r²SCAN+U predicts that MgMnSiO4 (Pnma) has a mean electron effective mass of 0.43 m_e.
r²SCAN shifted to the HSE06 gap gives AgInCr2O8·2H2O (P-1) a refractive index at 589 nm (at 36° from c) of 2.13, a refractive index at 589 nm (at 33° from a) of 2.16 and a refractive index at 589 nm (at 52° from b) of 2.27.
r²SCAN shifted to the HSE06 gap predicts that FrKHfO3 (Cmcm) has an onset of direct absorption at 1 per μm of 5.43 eV, a calculated onset above band gap of 0.75 eV, an onset of direct absorption at 10 per μm of 6.52 eV, a direct absorption at 589 nm of 0.00 per μm and an efficiency of an ideal solar cell 0.5 μm thick by direct absorption of 0.0 %.
r²SCAN+rVV10 predicts that Ba2Ag3InSb4 (P-4m2) has a reflectance (450 nm) of 48 %, a reflectance (550 nm) of 44 %, a reflectance (633 nm) of 42 % and a reflectance (650 nm) of 42 %.
HSE predicts that MnSO4 (C2/c) has a sizes of the largest moments within atomic spheres (Mn) of 4.24 μB. As measured, MnSO4 (CrVO4 type) has an ordered moment of 4.8 μB (for Mn, neutron diffraction).
r²SCAN+rVV10 predicts that Ta4Pd3Te16 (C2/m) has a reflectance (450 nm) of 41 %, a reflectance (550 nm) of 44 %, a reflectance (633 nm) of 48 % and a reflectance (650 nm) of 49 %.
r²SCAN predicts that Pt6Cu5Au (Immm) has an interband ε2 (0.5 eV) of 77, an interband ε2 (0.75 eV) of 48, an interband ε2 (1 eV) of 35, an interband ε2 (1.25 eV) of 31, an interband ε2 (1.5 eV) of 25 and an interband ε2 (2 eV) of 17.
r²SCAN gives CaAuAl (P4/nmm) a permittivity at 633 nm (ε1) of 3.2 and a permittivity at 633 nm (ε2) of 15.
r²SCAN with spin–orbit coupling gives ScTiIrO6 (P-31c) (remark: may be wrong, to judge by measurements) a magnetic anisotropy constant of 40.4 MJ/m³ and a magnetic anisotropy energy of 25 meV per magnetic atom.
r²SCAN+U+rVV10 gives Na2CeTiCl8 (P2/m) a magnetisation of 0.075 T.
r²SCAN gives Sc6RuAs2 (P-62m) a quadrupole coupling size (As) of 2.13 MHz and a highest NQR line (As) of 1.13 MHz.
r²SCAN predicts that ZnSnP4O12 (C2/c) has a formation energy of -2.1 eV/atom.
r²SCAN+rVV10 gives C24H23NO5S (P1) a volume of 10 Å³/atom.
r²SCAN gives Eu2H2ICl (P4mm) a formation energy of -1.5 eV/atom.
r²SCAN gives TiRu6Si5 (Cmmm) a mean interband ε2 from 800 to 2500 nm of 18.
r²SCAN gives Pd3Au2In3 (P63/mcm) a width of hyperbolic range of 0.00 eV and a mean interband ε2 from 800 to 2500 nm of 41.